At the ωB97X-D3(BJ) level, the gas-phase ligand exchange WH2Cp2 + Al(N(CH3)2)3 → WH(N(CH3)2)Cp2 + AlH(N(CH3)2)2 shows a r(W–N) for the bond formed in the first product of 2.06 Å, a Mayer bond order between the newly bonded W and N atoms in the first product of 0.94, a Hirshfeld charge q(W) in the first product of 0.32 e, a length of the newly formed Al–H bond in the second product of 1.58 Å, a MBO of the newly formed Al–H bond in product 2 of 0.98 and a q_Hirshfeld(Al) in product 2 of 0.53 e.

According to ωB97X-D3(BJ), the reactant complex of the gas-phase ligand exchange W((CH3)3CN)2(N(CH3)2)2 + AlH3 → WH((CH3)3CN)2(N(CH3)2) + AlH2(N(CH3)2) (2S+1 = 1) has a scissile W–N bond distance of 1.97 Å, a Mayer bond index of the W-N bond that the reaction cleaves of 1.09, a scissile Al–H bond distance of 1.67 Å, a Mayer bond index of the Al-H bond that the reaction cleaves of 0.58, a W–H separation for the bond created by the reaction of 2.05 Å and a MBO of the W–H bond that forms in the reaction of 0.31.